Computed values

## AgMo (#65), +2% [001] uniaxial strain
PBEsol results
lattice parameter along the a axis: 3.524 Å
cell parameter along the b axis: 3.899 Å
lattice constant c: 4.593 Å
ρ_calc: 10.73 g/cm³
mean nearest-neighbour distance: 2.628 Å
d_min(Ag–first shell): 2.628 Å

## SrNi2As2 (I4/mmm)
PBE results
formation energy per atom: -0.7 eV per atom

## Al2GaIn3Sb6 (#8), +2.4% [100] uniaxial strain
SevenNet-l3i5+D3(BJ) (machine-learned potential) results
cell volume per atom: 32 Å^3/atom

## Sr2GeTiO6 (P-3m1)
SevenNet-l3i5 (machine-learned potential) results
cell volume per atom: 14 Å^3/atom

## Zr5SiN8 (R-3m)
PBEsol results
remark: doubtful
hole effective mass m_h* harmonically averaged over directions: 0.601 m₀

## ZrTi3Si2Ge2 (Pm), -1.6% biaxial strain in the (010) plane
PBE results
cell volume per atom: 16 Å^3/atom

## Zn2Cd3Pt3 (#25)
PBEsol results
formation energy per atom: -0.2 eV per atom

## tausonite (TiSrO3), -0.8% equibiaxial strain in (001)
rigid-ion Morse (force field) results
E_strained − E_unstrained: 1.270 meV atom⁻¹
average in-plane normal stress (+ tensile, − compressive): -2.134 GPa